Calculated properties

trigonal Mg₄SnGeO₈ in P3m1, No. 156
functional: DFT (PBEsol)
mean electron effective mass: 0.35 m_e

MgCd5S4Se2 in Cm
functional: DFT (r2SCAN)
mean electron effective mass: 0.16 m_e

orthorhombic Cs₂SI₂Cl₂Br₂ in Fmmm, No. 69
functional: DFT (r2SCAN)
remark: doubtful
mean electron effective mass: 0.23 m_e

monoclinic K₂Zn₂STe₂ in C2/m, No. 12
functional: TASK
mean electron effective mass: 0.37 m_e